Calculated properties

| Formula | Symmetry | Method | Result |
|---|---|---|---|
| Rb4TlF5 | I4 | r²SCAN | lowest zone-center optical phonon frequency (negative if imaginary) 49.55 cm-1; mean electronic dielectric constant ε∞ 2.349; directionally averaged long-wavelength refractive index 1.532; birefringence (ne − no) 0.009 |
| ScIn3AlN5 | R3m | r²SCAN | lowest zone-center optical phonon frequency (negative if imaginary) 55.47 cm-1 |